{"compound": "Ca2PH", "space_group": "P-3m1", "method": "PBEsol", "mean electron effective mass [electron masses]": 0.71}
{"compound": "Fe7Ga", "space_group": "I4/mmm", "system": "-1.5% biaxial strain in the (110) plane", "method": "r2SCAN", "strain normal to the (110) plane [%]": 2.277}